## Zr<sub>5</sub>Ni<sub>2</sub>Sb (zirconium nickel antimonide) (#140)
DFT (r2SCAN) results
electronic density of states at the Fermi level N(E<sub>F</sub>): 0.87 per eV per atom

## Na3USn2Se6 (C2/m)
r2SCAN+rVV10 results
a-axis hole effective mass: 0.60 m0
effective hole mass parallel to b: 0.63 m0
hole effective mass perpendicular to the ab plane: 12 m0

## ordered CaRh<sub>2</sub>Sb<sub>0.5</sub>As<sub>1.5</sub> (#115)
DFT (r2SCAN) results
imaginary dielectric function ε<sub>2</sub> (interband only) at 3 eV: 7.0
imaginary dielectric function ε<sub>2</sub> (interband only) at 5 eV: 7.7

## intermetallic BaAuSn<sub>2</sub> (#63)
DFT (r2SCAN) results
DOS at the Fermi level (SOC included): 0.30 per eV per atom

## KAu(IO<sub>3</sub>)<sub>4</sub> (#1)
DFT (r2SCAN) results
shear modulus: 15.1 GPa
E-modulus: 36.2 GPa
transverse contraction ratio: 0.20
density: 5.20 g/cm^3
bulk modulus: 18.9 GPa
universal anisotropy factor A<sub>U</sub>: 1.3

## intermetallic TiAu<sub>2</sub>Zn<sub>3</sub> (#12)
DFT (r2SCAN) results
Ti 3d projected DOS at the Fermi level (states/eV per Ti atom): 1.09
Au 5d projected DOS at the Fermi level (states/eV per Au atom): 0.064
Zn 3d projected DOS at the Fermi level (states/eV per Zn atom): 0.007

## Rb<sub>4</sub>Mg<sub>3</sub>Br<sub>10</sub> (rubidium magnesium bromide) (#139)
r2SCAN+rVV10 results
m<sub>e</sub>* (DOS): 0.48 m0
N<sub>C</sub> (300 K): 8.4e+18 per cm³
energy offset of the second conduction band from the first: 0.53 eV
m<sub>h</sub>*: 2.8 m0
m<sub>h</sub>* (DOS): 4.3 m0
effective DOS N<sub>v</sub> (T = 300 K): 2.3e+20 per cm³

## C<sub>12</sub>H<sub>14</sub>Cl<sub>2</sub>Te (#2)
r2SCAN+rVV10 results
electric field gradient (EFG) V<sub>zz</sub> at tellurium nuclei: -65.5 ×10²¹ V/m²
quadrupole asymmetry parameter for tellurium: 0.65

## intermetallic TaV<sub>5</sub>Pt<sub>2</sub> (#115)
DFT (r2SCAN) results
computed band gap E<sub>g</sub>: 0.00 eV

## CoMnAlO<sub>4</sub> (cobalt manganese aluminum oxide) (#91)
r2SCAN+U results
band gap pressure coefficient: 0.4 meV/GPa
computed volumetric deformation potential of the energy gap: -0.08 eV
computed hydrostatic deformation potential of the lowest direct gap (dE/d ln V): 0.11 eV
logarithmic derivative of the magnetic moment with respect to volume: 0.73
bulk modulus: 199 GPa

## LaPtAlGe<sub>2</sub> (lanthanum platinum aluminum germanide) (#107)
DFT (r2SCAN) results
La 5d projected DOS at the Fermi level (states/eV per La atom): 0.33
La 4f projected DOS at the Fermi level (states/eV per La atom): 0.13
Pt 5d projected DOS at the Fermi level (states/eV per Pt atom): 0.26
Al 3p projected DOS at the Fermi level (states/eV per Al atom): 0.27
Ge 4s projected DOS at the Fermi level (states/eV per Ge atom): 0.076
Ge 4p projected DOS at the Fermi level (states/eV per Ge atom): 0.31

## LaRhAs<sub>2</sub> (lanthanum rhodium arsenide) (#166)
DFT (r2SCAN) results
La 5d projected DOS at the Fermi level (states/eV per La atom): 0.050
La 4f projected DOS at the Fermi level (states/eV per La atom): 0.007
Rh 4d projected DOS at the Fermi level (states/eV per Rh atom): 0.058
As 4s projected DOS at the Fermi level (states/eV per As atom): 0.006
As 4p projected DOS at the Fermi level (states/eV per As atom): 0.023

## ordered Rb<sub>0.5</sub>Li<sub>0.5</sub>MnCl<sub>3</sub> (#15)
r2SCAN+U+rVV10 results
nearest-neighbour bond length d(Li–Cl): 2.32 Å
nearest-neighbour bond length d(Mn–Cl): 2.34 Å
nearest-neighbour bond length d(Rb–Cl): 3.16 Å

## Sr2PtAu3Sn4 (P-4m2)
DFT (r2SCAN) results
Re(ε) at 633 nm: -6.3
absorptive part ε<sub>2</sub> of the complex permittivity for 633 nm light: 15

## RbSbCl4 (P21/c), 121Sb Mössbauer spectrum
r2SCAN+rVV10 results
Sb IS vs. InSb: -7.03 mm/s
Sb quadrupole coupling constant: 9.18 mm/s
electric field gradient (EFG) V<sub>zz</sub> at antimony nuclei: -20.9 ×10²¹ V/m²
quadrupole asymmetry parameter for antimony: 0.19

## RbMnTc<sub>2</sub>O<sub>8</sub> (rubidium manganese technetium oxide) (#147)
DFT (r2SCAN) results
electric field gradient (EFG) V<sub>zz</sub> at rubidium nuclei: -2.80 ×10²¹ V/m²
quadrupole asymmetry parameter for rubidium: 0.00
magnitude of the Rb quadrupole coupling constant: 9.02 MHz
highest ν<sub>NQR</sub>(Rb): 4.51 MHz
electric field gradient (EFG) V<sub>zz</sub> at manganese nuclei: -0.32 ×10²¹ V/m²
quadrupole asymmetry parameter for manganese: 0.00